Formula  System  Method  Remark  Result
mixed adlayer of H2S, SH and H on sphalerite-structure ZnS(110), formed by adsorbing one molecule per top-layer Zn and dissociating a third of the molecules  band of the S-H stretch of SH2 bonded to Zn (the 3rd highest in wavenumber of 6 such; one mode per cell), 1.2 nm² cell  DFT-PBEsol  not checked against measurements  out-of-plane IR intensity per cell 35 km/mol
clean AlAs(110)  band of the rock of CH3 bonded to C (the 2nd highest in wavenumber of 3 such; 2 modes per cell) at the reacting site after the step AsH2C(CH3)3(g) → AsHC(CH3)3* + H* (at two bonded surface atoms (bare Al and bare As)), 1.4 nm² cell  r2SCAN+rVV10  the product may have lower forms  intensity-weighted ⟨ν̃_harm⟩ 1037 cm-1; harmonic frequency with H replaced by D 827 cm-1
gas-phase dissociative ionization e⁻ + BMe2(NEtMe) → BMe2⁺ + NEtMe + 2 e⁻  -  r2SCAN-D4//ωB97X-D3(BJ)  not checked against measurements  0 K thermochemical limit for the reaction 10.96 eV
loss of one H atom from adsorbed BH2F to the Rh(211) surface, leaving BHF* and H*  -  rev-vdW-DF2  not checked against measurements  ΔE of reaction with adsorbates at infinite separation 0.50 eV
surface-bound atomic nitrogen on iridium (100)  1.7 N atoms/nm², most stable site  rev-vdW-DF2  this method missed its lab check on pure metals; the real surface reconstructs, unlike this one  E_ads(N) vs. NH3(g) − 3/2 H2(g) (exothermic if < 0) 0.66 eV
amorphous phase of InGaZnO4 (270 K/ps quench)  O atom (neighbours Ga at 1.86 Å (which has 4 O), In at 2.13 Å (4 O), In at 2.14 Å (5 O); 2.62 Å from the defect) at an O vacancy (charge +1; the missing O was bonded to 2 In, 1 Ga and 1 Zn; nearest metals Ga at 1.9 Å, Zn at 2.0 Å, In at 2.2 Å, In at 2.3 Å and In at 3.7 Å)  DFT (r2SCAN)  not checked against measurements; a learned potential made the glass; it may ionize in a larger cell; this form is never the stable one in HSE06  oxygen-17 isotropic hyperfine coupling (HFC) -125 MHz; smallest-magnitude ¹⁷O A-tensor principal component -119 MHz; ¹⁷O hyperfine coupling Ayy (intermediate-magnitude principal value) -121 MHz; principal ¹⁷O hyperfine coupling constant of largest magnitude -135 MHz
fcc Al(111)/O/fcc Al(111) junction with 8 O atoms per nm²  listed from the bottom up, close-packed rows parallel, the two leads aligned  DFT (r2SCAN)  an idealized interface  nearest-neighbour O–Al spacing (minimum) 1.86 Å
Ruddlesden-Popper Ca3Ti2O7  (001) film at 0% biaxial strain, space group Cmc21, the ideal Ruddlesden-Popper cell's axes a ≤ b, single domain at 0 K and fixed strain  DFT-PBEsol  the same calculation in r2SCAN+rVV10 missed its lab check; the cell is polar, so this may be a frozen ferroelectric's response  lowest principal static dielectric constant 26.8; intermediate principal static dielectric constant 89.3; highest principal value of the static permittivity tensor 108